Simulation summary

C₉H₃BCl₄F₂N₂ (space group P1̄), at 1.5 GPa / HSE06+D3(BJ) (remark: doubtful) / harmonic mean of the directional hole effective masses 3.076 m_e
Sn2HfPbO6 (space group P4mm) / DFT (r2SCAN) (remark: doubtful) / harmonic mean of the directional hole effective masses 0.767 m_e
As4GeS8 (space group F-43m), at 4.5 GPa / PET-OMAD-S (machine-learned potential) / mean atomic volume 20.3 Å³ per atom
dimanganese nitride (space group Pnnm), +1% (001) biaxial strain / DFT (r2SCAN) / magnetic moment per atom 1.70 μ_B/atom